{"formula": "tetragonal Ag3Se2", "sg": "P-42_1m", "xc": "HSE06", "largest magnitude of the magnetisation integrated over one Se-centred atomic sphere [μ_B]": 0.25}
{"formula": "Tl2Ca2USe6", "sg": "C2/m", "xc": "r2SCAN+rVV10", "mean atoms-in-molecules (AIM) charge on Tl [e]": 0.59, "mean atoms-in-molecules (AIM) charge on Ca [e]": 1.49, "mean atoms-in-molecules (AIM) charge on U [e]": 1.98, "mean atoms-in-molecules (AIM) charge on Se [e]": -1.02}
{"formula": "Cs3Na2CuF9", "sg": "P-3m1", "xc": "HSE06", "computed band gap in one spin channel [eV]": 9.10}
{"formula": "orthorhombic Nb6Mo5Ge", "sg": "Immm", "xc": "r²SCAN", "small-sphere absorption in water over the 400–700 nm range [μm²/μm³]": 9.4, "small-sphere absorption in water over the 700–1350 nm range [μm²/μm³]": 3.1}
{"formula": "monoclinic Li3Mn2FeO6", "sg": "C2/m", "xc": "r2SCAN+U", "hole mass along the b-axis [m_e]": 0.77, "m_h* along a [m_e]": 4.9}
{"formula": "tetragonal LaCr4C4", "sg": "I4/m", "xc": "r²SCAN", "principal component of the electric field gradient at the lanthanum site [×10²¹ V/m²]": 10.1, "La-site field-gradient asymmetry parameter": 0.37, "unsigned quadrupole coupling constant (QCC) of La [MHz]": 50.5, "La NQR frequency ν_NQR (highest line) [MHz]": 10.7, "principal component of the electric field gradient at the chromium site [×10²¹ V/m²]": -1.75, "Cr-site field-gradient asymmetry parameter": 0.64}
{"formula": "monoclinic Cu(NH3)2CO3", "sg": "P2_1/c", "xc": "r2SCAN+U+rVV10", "copper 3d occupation number per atom": 9.3, "normalized first moment of the occupied Cu 3d projected density of states about the VBM [eV]": -3.32, "carbon 2p occupation number per atom": 1.4, "normalized first moment of the occupied C 2p projected density of states about the VBM [eV]": -6.32, "oxygen 2p occupation number per atom": 4.8, "normalized first moment of the occupied O 2p projected density of states about the VBM [eV]": -3.56}
{"formula": "hexagonal La3Ni2IrZn3", "sg": "P-62m", "xc": "r²SCAN", "closest Ir–Zn contact distance [Å]": 2.62, "closest Ni–Zn contact distance [Å]": 2.85, "closest La–Ni contact distance [Å]": 2.96}